Computed values

Within r2SCAN+rVV10, the band of the bend of OH bonded to Hf (mixed with the torsion of OH bonded to Si; one mode per cell) at the reacting site after the step Hf-O-H* + TiCl4 → Hf-O-TiCl3* + HCl (earlier: HfCl4 binds at O-H and loses Cl as HCl, then H2O replaces the grafted group's Cl with OH, releasing HCl (three times)) on α-cristobalite SiO2(101) surface with 4.9 single silanol groups per nm² (1.6 nm² per periodic cell) (remark: the product may have lower forms) is found to have a weight of the assigned motion in the band of 65 %.